PBEsol predicts that the (010) surface of ordered YSc₀.₅Ga₀.₅N₂ (C2/m, no. 12) (6.5 Å thick film) has an ionisation energy of 3.35 eV.
BEEF-vdW predicts that the neutral point defect Al_Rh (site 1 of 2) in Rh₃CuAl₄ intermetallic (Pmmm, no. 47) (supercell of 32 atoms) has a density of states N(E) averaged over approximately E_F ± 0.4 eV of 0.373 states/eV per atom.